Formula	Symmetry	Functional	Result
CuO₂Rb₅Te	P4/mmm	HSE	onset of strong absorption (10 per μm) 3.839 eV; reflectance at 589 nm 9.049 %; refractive index at 589 nm 1.861; extinction coefficient at 589 nm 0.000; refractive index at 193 nm 1.805; extinction coefficient at 193 nm 1.143
F₃HMg₈N₄	R3̄m	r²SCAN	onset of strong absorption (10 per μm) 4.090 eV; reflectance at 589 nm 11.48 %; refractive index at 589 nm 2.025; extinction coefficient at 589 nm 0.000; refractive index at 193 nm 2.040; extinction coefficient at 193 nm 0.680
As₂Ir₂SeTe	P2₁	HSE	onset of strong absorption (10 per μm) 2.587 eV; reflectance at 589 nm 38.21 %; refractive index at 589 nm 4.237; extinction coefficient at 589 nm 0.017; refractive index at 193 nm 2.130; extinction coefficient at 193 nm 2.639
NaCuTiF6	P312	r²SCAN	onset of strong absorption (10 per μm) 0.946 eV; reflectance at 589 nm 0.739 %; refractive index at 589 nm 1.188; extinction coefficient at 589 nm 0.000; refractive index at 193 nm 1.851
AlIn2Ga3PAs5	R3	HSE	onset of strong absorption (10 per μm) 2.649 eV; reflectance at 589 nm 30.34 %; refractive index at 589 nm 3.440; extinction coefficient at 589 nm 0.196; refractive index at 193 nm 1.762; extinction coefficient at 193 nm 2.839
CaO₆SrZr₂	Pmn2₁	HSE	onset of strong absorption (10 per μm) 5.883 eV; reflectance at 589 nm 11.21 %; refractive index at 589 nm 2.006; extinction coefficient at 589 nm 0.000; refractive index at 193 nm 2.752; extinction coefficient at 193 nm 0.472
HgPH3	P21/m	rVV10	onset of strong absorption (10 per μm) 2.545 eV; reflectance at 589 nm 21.08 %; refractive index at 589 nm 2.698; extinction coefficient at 589 nm 0.000; refractive index at 193 nm 1.552; extinction coefficient at 193 nm 0.806
Ag₃PSe₄	I4̄2m	rMGGAC	onset of strong absorption (10 per μm) 2.130 eV; reflectance at 589 nm 27.79 %; refractive index at 589 nm 3.170; extinction coefficient at 589 nm 0.413; refractive index at 193 nm 2.079; extinction coefficient at 193 nm 1.421
Cu₄Te₄Ti	I4̄2m	HSE	onset of strong absorption (10 per μm) 2.133 eV; reflectance at 589 nm 38.43 %; refractive index at 589 nm 4.226; extinction coefficient at 589 nm 0.378; refractive index at 193 nm 2.238; extinction coefficient at 193 nm 2.232
CsK₄S₄Tl₃	Pm	HSE	onset of strong absorption (10 per μm) 3.017 eV; reflectance at 589 nm 18.73 %; refractive index at 589 nm 2.526; extinction coefficient at 589 nm 0.000; refractive index at 193 nm 1.033; extinction coefficient at 193 nm 1.153
BaN₂Si	I4̄2d	LAK	onset of strong absorption (10 per μm) 3.257 eV; reflectance at 589 nm 17.47 %; refractive index at 589 nm 2.436; extinction coefficient at 589 nm 0.000; refractive index at 193 nm 2.539; extinction coefficient at 193 nm 1.201
H₄KNa₃S₄	P1	GGA-PBEsol	onset of strong absorption (10 per μm) 5.051 eV; reflectance at 589 nm 7.749 %; refractive index at 589 nm 1.772; extinction coefficient at 589 nm 0.000; refractive index at 193 nm 2.018; extinction coefficient at 193 nm 0.901
Al₄InSb₅	Imm2	HSE	onset of strong absorption (10 per μm) 2.502 eV; reflectance at 589 nm 35.18 %; refractive index at 589 nm 3.913; extinction coefficient at 589 nm 0.103; refractive index at 193 nm 0.929; extinction coefficient at 193 nm 2.438
Ag₂CdSeSnTe₃	Cm	mBJ	onset of strong absorption (10 per μm) 1.593 eV; reflectance at 589 nm 23.91 %; refractive index at 589 nm 2.715; extinction coefficient at 589 nm 0.687; refractive index at 193 nm 1.770; extinction coefficient at 193 nm 1.851
Al₃GeNbO₁₄SiSr₃	P3	GGA-PBEsol	onset of strong absorption (10 per μm) 4.139 eV; reflectance at 589 nm 10.20 %; refractive index at 589 nm 1.938; extinction coefficient at 589 nm 0.000; refractive index at 193 nm 1.889; extinction coefficient at 193 nm 0.448
Hg2Zn8S2Te5Se3	C2	CAM-B3LYP	onset of strong absorption (10 per μm) 4.752 eV; reflectance at 589 nm 15.68 %; refractive index at 589 nm 2.311; extinction coefficient at 589 nm 0.000; refractive index at 193 nm 2.914; extinction coefficient at 193 nm 0.842